Computed values

Bi₂Ir₂O₇ pyrochlore | DFT-r2SCAN | shear modulus 90 GPa | Young's modulus 235 GPa
tetragonal YGa₂ [I4₁/amd] | DFT-r2SCAN | shear modulus 56 GPa | Young's modulus 138 GPa
tetragonal Cd₁₆O₃S₁₃ [P4̄m2] | r2SCAN+rVV10 | shear modulus 17 GPa | Young's modulus 47 GPa
rhombohedral Rh₃InSn [R3̄m] | DFT-r2SCAN | shear modulus 60 GPa | Young's modulus 159 GPa
rhombohedral Ca₂HfGeO₆ [R3] | DFT-r2SCAN | shear modulus 67 GPa | Young's modulus 174 GPa
tetragonal ordered Ir₂ZnGa₀.₅Al₀.₅ [P4/mmm] | DFT-PBEsol | shear modulus 114 GPa | Young's modulus 295 GPa
cubic TaB [Fm3̄m] | DFT-r2SCAN | shear modulus 169 GPa | Young's modulus 417 GPa
rhombohedral Ta₃CoB₅ [R32] | DFT-r2SCAN | shear modulus 212 GPa | Young's modulus 516 GPa
tetragonal Fe₅Co₄Al [P4/mmm] | DFT-r2SCAN | shear modulus 110 GPa | Young's modulus 277 GPa
hexagonal Hf₄AlC₃ [P6₃/mmc] | DFT-r2SCAN | shear modulus 144 GPa | Young's modulus 340 GPa
β-ZrSi [Cmcm] | DFT-PBEsol | shear modulus 99 GPa | Young's modulus 245 GPa
trigonal CuAl₂SiBS₇ [P3₁] | DFT-r2SCAN | shear modulus 26 GPa | Young's modulus 65 GPa
weberite-type Y₃TaO₇ [C222₁] | DFT-r2SCAN | shear modulus 87 GPa | Young's modulus 218 GPa
Ta3V2Cr4 [Imma] | DFT-PBEsol | shear modulus 99 GPa | Young's modulus 262 GPa
orthorhombic V₅CuB₆ [Amm2] | DFT-r2SCAN | shear modulus 207 GPa | Young's modulus 493 GPa
eta-Mn₃N₂ [I4/mmm] | r2SCAN+rVV10 | shear modulus 97 GPa | Young's modulus 235 GPa
hexagonal Hf₂PtBe₃ [P6₃/mmc] | DFT-PBEsol | shear modulus 106 GPa | Young's modulus 259 GPa
Hf2AlN MAX phase [P63/mmc] | DFT-r2SCAN | shear modulus 120 GPa | Young's modulus 290 GPa
hexagonal Ta₂Nb₄SnC₂P₃ [P6̄m2] | DFT-r2SCAN | shear modulus 111 GPa | Young's modulus 281 GPa
PaN [Fm-3m] | DFT-r2SCAN | shear modulus 101 GPa | Young's modulus 265 GPa
tetragonal InZr₂SbTe₂ [P4̄m2] | DFT-r2SCAN | shear modulus 55 GPa | Young's modulus 137 GPa
Ti11MoRe2Os2B16 [Pmm2] | DFT-r2SCAN | shear modulus 221 GPa | Young's modulus 521 GPa
tetragonal MgAl₂Te₂O₁₀ [P4₂/mnm] | DFT-r2SCAN | shear modulus 129 GPa | Young's modulus 319 GPa
Ti2Ni8IrPtAl4 [P4/mmm] | DFT-r2SCAN | shear modulus 94 GPa | Young's modulus 243 GPa